HSEsol predicts that a neutral Ba monovacancy (site 3 of 3) in tetragonal Nb₄Ba₃KO₁₂ (P4/mmm) (supercell of 40 atoms) has a density of states within about 0.4 eV of the Fermi level of 0.166 states/eV per atom.